Within r2SCAN+rVV10, the LaZn(110)/Cs(110) interface is found to have a work of separation of 0.560 J/m2, a shortest nearest-neighbor distance across the interface of 3.62 Å and a contact potential V<sub>c</sub> of 1.04 eV.